DFT results

crystal; system; method; remark; result
Al(acac)(CH₃)₂ on the Ru(0001) surface; acac: acetylacetonate; optB88-vdW//rev-vdW-DF2; "the same calculation in rev-vdW-DF2 missed its lab check; a pose with a barely broken bond is lower; some starts fell apart, so it may be short-lived"; "surface binding energy of the adsorbate, E_b (negative if bound) -2.18 eV; ΔE_form (ref. Al(s), CH₄(g), H₂O(g), H₂(g)) 2.13 eV"
NH2 adsorbed on Si(100)-(2×1), with one F on each dimer atom; coverage 0.85 per nm², intact; ωB97M-V//r2SCAN+rVV10; "not checked against measurements; at best metastable, as a reacted form is lower in r2SCAN+rVV10; a bond of the surface opens"; adsorption energy, negative when adsorption is favourable -2.51 eV
AlF3 adsorbed on Rh(111); -; rev-vdW-DF2; this method missed its lab check; "surface binding energy of the adsorbate, E_b (negative if bound) -1.26 eV; formation energy, ΔE_form, using solid Al, HF gas and H₂ gas as references -4.98 eV"
RuCp2 adsorbed on bare α-quartz SiO2(0001), closed by siloxane bridges; adsorbed as the whole molecule, 0.70 per square nanometre; CCSD(T)-corrected RPA+rSE//r2SCAN+rVV10; "not checked against measurements; the cluster correction is less sure than usual"; adsorption energy, negative when adsorption is favourable -0.39 eV